## monoclinic potassium tantalum telluride KTa2Te4 (space group C2/m), element: Te
r²SCAN results
avg. screening shift (Te 3d5/2): 0.53 eV

## monoclinic copper zirconium telluride Cu2ZrTe3 (space group C2/m)
r²SCAN results
avg. screening shift (Te 3d5/2): 0.78 eV